Simulation summary

SrMgZn2F8 (Cmmm, no. 65) by PET-MAD-S 1.6 (machine-learned potential) (remark: without LO-TO splitting) → maximum zone-center phonon frequency (no LO-TO splitting) 511 cm-1
MoAl (P4/nmm, no. 129), (100)-oriented surface, 4.8 Å film by SOGGA → γ_surf 2.96 J m⁻²
HfMnInS3 (Cmcm, no. 63), neutral indium vacancy, 36-atom cell by DFT-r2SCAN (remark: not the ground state) → average displacement of first-nearest-neighbor atoms away from the defect site -0.022 Å, largest displacement of a host atom 0.275 Å
LiCu3TiTe4 (P-43m) by DFT-r2SCAN → median optical transition energy 3.651 eV
ZrPdAg (P63/mmc, no. 194), (10-10)-oriented surface, 12.3 Å film by DFT-HSE06 → calculated bandgap 0.00 eV
La3IrIn3Sn2 (P-62m, no. 189) by DFT-r2SCAN → electronic density of states near the Fermi level (within about 0.4 eV) 0.373 states/eV per atom
In4Ga3P3Sb4 (P1, no. 1), substitutional lead impurity at the indium site (site 2 of 4), 1 in 8 by DFT-HSE06 (remark: doubtful: it includes the strain energy of another functional's geometry) → substitution energy 1.31 eV
BiNbO4 (C2/c, no. 15), (010)-oriented surface, 16.8 Å film by r2SCAN+D3(BJ)-ATM → EA 4.71 eV
Ta3Mo2Rh (Cmmm, no. 65), (010)-oriented surface, 6.7 Å film by r2SCAN+SOC → calculated bandgap 0.00 eV
SrRuIrSi2 (I-4m2, no. 119), substitutional silver impurity at the ruthenium site, 1 in 5 by DFT-r2SCAN → electronic density of states near the Fermi level (within about 0.4 eV) 0.348 states/eV per atom
SrZn2InGa (Imm2), (010) surface, 8.7 Å film by DFT-r2SCAN → average distance from each atom to its closest neighbor 2.725 Å, slab thickness between the outermost nuclei 6.865 Å, minimum interatomic distance 2.501 Å
Ca3MnNiO6 (R-3c, no. 167), neutral manganese-on-nickel antisite, 44-atom cell by HSEsol (remark: not the ground state) → calculated maximum gap around the Fermi energy 2.941 eV, calculated HOMO-LUMO gap 2.941 eV, net spin magnetization integrated over the cell 23 Bohr magnetons, largest local spin magnetic moment μ_spin 4.351 Bohr magnetons